DFT results

tetragonal ZnIn₂₂SnO₃₂ (P4̄2m, No. 111), wavelength: 555, thickness: 200
functional: r2SCAN+rVV10
b* component in CIE L*a*b* color space: 5
chroma: 17
solar absorptivity of a planar surface: 73 %
daylight transmittance at a film thickness of 200 nm: 10 %
width of the hyperbolic energy window: 0.00 eV
polarization-dependent reflectance difference (555 nm): 1 points